Calculated properties

Ga1 In2 N6 Sc3 in P2/m was studied in PBE0 (remark: doubtful: it includes the strain energy of another functional's geometry), where its ΔH_mix relative to ScInN2 (P2/m) and ScGaN2 (P2/m) equals 25.93 meV per atom.